formula	system	functional	remark	result
α-cristobalite SiO<sub>2</sub>(101) with 4.9 OCH<sub>3</sub> per nm² and adsorbed ZrCl<sub>4</sub>	coverage 0.61 per nm², intact	r²SCAN+rVV10	distant slab atoms move, so it may depend on the cell's size	net QTAIM charge of the adsorbate -0.06 e; vacuum energy level shift on adsorption 0.76 eV
β-Ga<sub>2</sub>O<sub>3</sub>	Ga-site Hf neighboring an O self-interstitial, charge -1, on the Ga site with 6 O at 1.94 to 2.07 Å	r²SCAN	such values missed their lab check	initial-state shift in O 1s core-electron binding energy (ΔCEBE) from its perfect-crystal value, for a single atom 1.0 Å from the defect center -2.14 eV; initial-state O 1s BE shift vs. the perfect crystal (avg. of 2 atoms, 1.9 Å from defect center) -1.12 eV; initial-state shift in O 1s core-electron binding energy (ΔCEBE) from its perfect-crystal value, for a single atom 2.4 Å from the defect center -0.21 eV; initial-state shift in O 1s core-electron binding energy (ΔCEBE) from its perfect-crystal value, for a single atom 2.6 Å from the defect center -0.21 eV; initial-state shift in O 1s core-electron binding energy (ΔCEBE) from its perfect-crystal value, for a single atom 2.8 Å from the defect center -1.02 eV; O 1s binding energy shift from the defect-free crystal in the initial-state approximation, for one atom 3.1 Å from the defect centre (lower value of 2 site types at this distance) -0.63 eV
gaseous InMe(CF3)	name: methyl(trifluoromethyl)indium	binary-encounter-Bethe (BEB) theory on G0W0 levels//ωB97X-D3(BJ)	not checked against measurements	electron energy at the peak of the ionisation cross section 94 eV
wurtzite AlN	Al-site vanadium, net spin 2 μB at charge 0 and 3 μB at charge -1	r²SCAN + one-dimensional multiphonon theory with HSE06 coupling	other routes probably dominate; such values missed their lab check badly, and real capture can be far faster	electron capture cross section by direct multiphonon emission at 300 K for the defect in charge state 0 3.4e-18 cm²
cubic GaP	Ni interstitial migration, path: the lowest for long-range travel, charge 0	HSE	not checked against measurements	migration barrier 0.64 eV; volume of migration, defined as +∂E<sub>m</sub>/∂p -1.1 Å3; strain derivative of the migration barrier for biaxial strain in the (001) plane (tensile positive), minimum over orientations 2 meV/%; dE_m/dε for in-plane biaxial strain, (001) plane (ε > 0 in tension, max. over orientations) 17 meV/%; smallest signed change in migration barrier per unit tensile strain over all orientations, uniaxial stress along [110] -8 meV/%; largest (most positive) strain coefficient of the migration energy among orientations, under uniaxial tension along [110] 24 meV/%
the aqueous cleavage of the Si-N bond of SiF2-NH in the ring SiF2NH(SiH2NH) (a cluster model of silicon nitride) by HF	3 further explicit waters, etchant at 1 mol/L, an alternative to the lowest path found, associative path	ωB97M-V/SMD//B3LYP-D4	this method missed its lab check; ωB97M-V's Si-N barriers are far below those from measured etch rates	Gibbs energy of activation at 25 °C taken as the largest increase from the reactants or any preceding minimum 38.0 kJ/mol
CCCHO* dissociation to CCCO* + H* at the (100) surface of rhodium	-	harmonic transition-state theory on rev-vdW-DF2	this method missed its lab check on barriers	log10(k<sub>f</sub>/s⁻¹) at 200 °C 5.5; log10(k<sub>f</sub>/s⁻¹) at 300 °C 7.1; log10(k<sub>f</sub>/s⁻¹) at 400 °C 8.2; common logarithm of the rate constant of the back reaction in s⁻¹ per site, at 300 °C and unit coverages 5.8
the reaction PF* → F* + P* on Al-terminated Ni2Al3(10-11)	-	rev-vdW-DF2	this method missed its lab check	forward activation barrier from the adsorbed reactant 0.39 eV